First-principles data

Q: What does r²SCAN+rVV10 give for a vacuum-separated Hf0.5Zr0.5O2 (100) slab containing 8 cation planes and constructed from the non-centrosymmetric orthorhombic structure (space group Pca2_1) (c-axis polarization, alternating hafnium and zirconium planes, H2O uptake of 2 per 26 Å² per side) (remark: not checked against measurements)?
A: The mean bond length of H2O bound to 1 cation (at the polarization's negative face) is 2.34 Å and the mean Bader charge of H2O bound to 1 cation (at the polarization's negative face) is 0.01 e.

Q: What does r²SCAN+rVV10 give for a vacuum-separated HfO2 (101) slab containing 6 cation planes and constructed from the non-centrosymmetric orthorhombic structure (space group Pca2_1) (polarization along c, per 36 Å² cell: 3 H2O on each side, 1 H⁺ removed from the positive side and added to the negative side) (remark: not checked against measurements)?
A: The mean bond length of H2O bound to 1 cation (at the polarization's negative face) is 2.33 Å and the mean Bader charge of H2O bound to 1 cation (at the polarization's negative face) is 0.00 e.